Calculated properties

rhombohedral La2GeBr2 (R-3m), temperature: 300 by Boltzmann equation in PET-MAD, on a structure that the potential relaxed and DFT didn't → Tr(κ_L)/3 at 300 K (BTE, ML interatomic potential) 2.52 W m-1 K-1, MLIP-BTE lattice thermal conductivity κ_L in the best-conducting direction at 300 K 3.64 W m-1 K-1, smallest principal value of the MLIP-based BTE lattice thermal conductivity tensor at 300 K 0.27 W m-1 K-1, ratio of κ_L along the most conductive direction to that along the least conductive at 300 K (Boltzmann transport, ML interatomic potential) 13.73, isotopically pure mean κ_L at 300 K (MLIP, BTE) 2.54 W m-1 K-1, mean frequency-normalised phonon linewidth at 300 K from MLIP-based Boltzmann transport 1.4 %
orthorhombic strontium tin selenide SrSn2Se4 (Ama2), temperature: 300 by Boltzmann equation in PET-MAD, on a structure that the potential relaxed and DFT didn't → Tr(κ_L)/3 at 300 K (BTE, ML interatomic potential) 0.32 W m-1 K-1, MLIP-BTE lattice thermal conductivity κ_L in the best-conducting direction at 300 K 0.34 W m-1 K-1, smallest principal value of the MLIP-based BTE lattice thermal conductivity tensor at 300 K 0.30 W m-1 K-1, ratio of κ_L along the most conductive direction to that along the least conductive at 300 K (Boltzmann transport, ML interatomic potential) 1.12, isotopically pure mean κ_L at 300 K (MLIP, BTE) 0.32 W m-1 K-1, mean frequency-normalised phonon linewidth at 300 K from MLIP-based Boltzmann transport 7.6 %
orthorhombic MgGeO2F2 (Cmmm), temperature: 300 by Boltzmann equation in PET-MAD (on a structure that the potential relaxed and DFT didn't) → Tr(κ_L)/3 at 300 K (BTE, ML interatomic potential) 27.40 W m-1 K-1, MLIP-BTE lattice thermal conductivity κ_L in the best-conducting direction at 300 K 48.40 W m-1 K-1, smallest principal value of the MLIP-based BTE lattice thermal conductivity tensor at 300 K 15.2 W m-1 K-1, ratio of κ_L along the most conductive direction to that along the least conductive at 300 K (Boltzmann transport, ML interatomic potential) 3.18, isotopically pure mean κ_L at 300 K (MLIP, BTE) 28.40 W m-1 K-1, mean frequency-normalised phonon linewidth at 300 K from MLIP-based Boltzmann transport 1.1 %
rhombohedral scandium aluminate (R3m), temperature: 300 by Boltzmann equation in PET-MAD, on a structure that the potential relaxed and DFT didn't → Tr(κ_L)/3 at 300 K (BTE, ML interatomic potential) 19.07 W m-1 K-1, MLIP-BTE lattice thermal conductivity κ_L in the best-conducting direction at 300 K 19.77 W m-1 K-1, smallest principal value of the MLIP-based BTE lattice thermal conductivity tensor at 300 K 17.67 W m-1 K-1, ratio of κ_L along the most conductive direction to that along the least conductive at 300 K (Boltzmann transport, ML interatomic potential) 1.12, isotopically pure mean κ_L at 300 K (MLIP, BTE) 19.08 W m-1 K-1, mean frequency-normalised phonon linewidth at 300 K from MLIP-based Boltzmann transport 2.0 %
orthorhombic lead lanthanum oxide PbLa2O5 (Imm2), temperature: 300 by Boltzmann equation in PET-MAD, on a structure that the potential relaxed and DFT didn't → Tr(κ_L)/3 at 300 K (BTE, ML interatomic potential) 3.87 W m-1 K-1, MLIP-BTE lattice thermal conductivity κ_L in the best-conducting direction at 300 K 4.66 W m-1 K-1, smallest principal value of the MLIP-based BTE lattice thermal conductivity tensor at 300 K 3.40 W m-1 K-1, ratio of κ_L along the most conductive direction to that along the least conductive at 300 K (Boltzmann transport, ML interatomic potential) 1.37, isotopically pure mean κ_L at 300 K (MLIP, BTE) 3.88 W m-1 K-1, mean frequency-normalised phonon linewidth at 300 K from MLIP-based Boltzmann transport 3.9 %
cubic copper titanium sulfide Cu4TiS4 (P-43m), temperature: 300 by Boltzmann equation in PET-MAD, on a structure that the potential relaxed and DFT didn't → Tr(κ_L)/3 at 300 K (BTE, ML interatomic potential) 3.59 W m-1 K-1, MLIP-BTE lattice thermal conductivity κ_L in the best-conducting direction at 300 K 3.59 W m-1 K-1, smallest principal value of the MLIP-based BTE lattice thermal conductivity tensor at 300 K 3.59 W m-1 K-1, ratio of κ_L along the most conductive direction to that along the least conductive at 300 K (Boltzmann transport, ML interatomic potential) 1.00, isotopically pure mean κ_L at 300 K (MLIP, BTE) 3.61 W m-1 K-1, mean frequency-normalised phonon linewidth at 300 K from MLIP-based Boltzmann transport 6.4 %
delafossite CuRhO2 (R-3m), temperature: 300 by Boltzmann equation in PET-MAD (on a structure that the potential relaxed and DFT didn't) → Tr(κ_L)/3 at 300 K (BTE, ML interatomic potential) 53.40 W m-1 K-1, MLIP-BTE lattice thermal conductivity κ_L in the best-conducting direction at 300 K 53.90 W m-1 K-1, smallest principal value of the MLIP-based BTE lattice thermal conductivity tensor at 300 K 53.2 W m-1 K-1, ratio of κ_L along the most conductive direction to that along the least conductive at 300 K (Boltzmann transport, ML interatomic potential) 1.01, isotopically pure mean κ_L at 300 K (MLIP, BTE) 54.50 W m-1 K-1, mean frequency-normalised phonon linewidth at 300 K from MLIP-based Boltzmann transport 2.8 %
orthorhombic calcium bromide chloride (Pmn2_1), temperature: 300 by Boltzmann equation in PET-MAD, on a structure that the potential relaxed and DFT didn't → Tr(κ_L)/3 at 300 K (BTE, ML interatomic potential) 1.32 W m-1 K-1, MLIP-BTE lattice thermal conductivity κ_L in the best-conducting direction at 300 K 1.50 W m-1 K-1, smallest principal value of the MLIP-based BTE lattice thermal conductivity tensor at 300 K 1.23 W m-1 K-1, ratio of κ_L along the most conductive direction to that along the least conductive at 300 K (Boltzmann transport, ML interatomic potential) 1.23, isotopically pure mean κ_L at 300 K (MLIP, BTE) 1.33 W m-1 K-1, mean frequency-normalised phonon linewidth at 300 K from MLIP-based Boltzmann transport 3.8 %
α-gallium fluoride, temperature: 300 by Boltzmann equation in PET-MAD, on a structure that the potential relaxed and DFT didn't → Tr(κ_L)/3 at 300 K (BTE, ML interatomic potential) 10.88 W m-1 K-1, MLIP-BTE lattice thermal conductivity κ_L in the best-conducting direction at 300 K 14.35 W m-1 K-1, smallest principal value of the MLIP-based BTE lattice thermal conductivity tensor at 300 K 9.14 W m-1 K-1, ratio of κ_L along the most conductive direction to that along the least conductive at 300 K (Boltzmann transport, ML interatomic potential) 1.57, isotopically pure mean κ_L at 300 K (MLIP, BTE) 10.91 W m-1 K-1, mean frequency-normalised phonon linewidth at 300 K from MLIP-based Boltzmann transport 2.0 %
CaSn(BO3)2 (R-3), temperature: 300 by Boltzmann equation in PET-MAD, on a structure that the potential relaxed and DFT didn't → Tr(κ_L)/3 at 300 K (BTE, ML interatomic potential) 10.72 W m-1 K-1, MLIP-BTE lattice thermal conductivity κ_L in the best-conducting direction at 300 K 12.21 W m-1 K-1, smallest principal value of the MLIP-based BTE lattice thermal conductivity tensor at 300 K 7.74 W m-1 K-1, ratio of κ_L along the most conductive direction to that along the least conductive at 300 K (Boltzmann transport, ML interatomic potential) 1.58, isotopically pure mean κ_L at 300 K (MLIP, BTE) 11.01 W m-1 K-1, mean frequency-normalised phonon linewidth at 300 K from MLIP-based Boltzmann transport 1.3 %
cubic V-Rh-Zn compound VRhZn2 (F-43m), temperature: 300 by Boltzmann equation in PET-MAD, on a structure that the potential relaxed and DFT didn't → Tr(κ_L)/3 at 300 K (BTE, ML interatomic potential) 2.53 W m-1 K-1, MLIP-BTE lattice thermal conductivity κ_L in the best-conducting direction at 300 K 2.53 W m-1 K-1, smallest principal value of the MLIP-based BTE lattice thermal conductivity tensor at 300 K 2.53 W m-1 K-1, ratio of κ_L along the most conductive direction to that along the least conductive at 300 K (Boltzmann transport, ML interatomic potential) 1.00, isotopically pure mean κ_L at 300 K (MLIP, BTE) 2.54 W m-1 K-1, mean frequency-normalised phonon linewidth at 300 K from MLIP-based Boltzmann transport 6.9 %
M'-LuTaO4 (P2/c), temperature: 300 by Boltzmann equation in PET-MAD, on a structure that the potential relaxed and DFT didn't → Tr(κ_L)/3 at 300 K (BTE, ML interatomic potential) 5.56 W m-1 K-1, MLIP-BTE lattice thermal conductivity κ_L in the best-conducting direction at 300 K 7.14 W m-1 K-1, smallest principal value of the MLIP-based BTE lattice thermal conductivity tensor at 300 K 3.34 W m-1 K-1, ratio of κ_L along the most conductive direction to that along the least conductive at 300 K (Boltzmann transport, ML interatomic potential) 2.14, isotopically pure mean κ_L at 300 K (MLIP, BTE) 5.57 W m-1 K-1, mean frequency-normalised phonon linewidth at 300 K from MLIP-based Boltzmann transport 2.2 %